- ordered Sc0.125Al0.875N [#8], boron atom occupying a nitrogen lattice site (B_N), ordered alloy, substitution at a 2a site surrounded by 4 aluminum atoms on average 1.94 Å away, grown to best favour this substitution, with boron and nitrogen chemical potentials of -0.7 and -3.05 eV referenced to the pure elements: r2SCAN with HSE06 band edges (remark: the host itself is unstable; the chemical potentials are unsure; not checked against measurements) defect formation energy of the +2 charge state for E_F at the valence band edge 0.58 eV, defect formation energy of the +1 charge state for E_F at the valence band edge 2.17 eV, defect formation energy of the 0 charge state for E_F at the valence band edge 4.24 eV, defect formation energy of the -1 charge state for E_F at the valence band edge 7.02 eV, defect formation energy of the -2 charge state for E_F at the valence band edge 10.52 eV, ΔH_f (E_F = E_VBM + E_g/2) 4.24 eV
- lithium- and silicon-codoped wurtzite AlN, with 8.33% and 16.7% of cation sites occupied, respectively, zero stress, one Al36Si8Li4N48 special quasirandom structure (SQS), single-domain: HSE06 (remark: not checked against measurements) stiffness coefficient C11 381 GPa, stiffness coefficient C12 127 GPa, stiffness coefficient C13 99 GPa, stiffness coefficient C33 366 GPa, stiffness coefficient C44 117 GPa
- the gas-phase dissociative ionization e⁻ + IrHCl → IrH + Cl⁺ + 2 e⁻: B2GP-PLYP-D3(BJ)//ωB97X-D3(BJ) (remark: not checked against measurements) thermochemical onset at 0 K 16.22 eV
- bare Ru(0001), reaction Ru(tmm)(CO)3 → Ru(tmm)(CO)2* + CO* (Ru(tmm)(CO)3 = tricarbonyl(trimethylenemethane)ruthenium) at a full inhibitor layer of 1,2,4-triazole (bound by triazole → C2H3N3*; 3.8 per nm²), less one molecule per cell,, 1.57 nm² cell: rev-vdW-DF2//r2SCAN+rVV10 (remark: not checked against measurements; the inhibitors move aside, over an unknown barrier; the top may be a constrained point on the way into the layer) apparent barrier (transition state vs. separated reactants) -0.42 eV, ΔE_TS, inhibited minus uninhibited surface, each at its best site 2.91 eV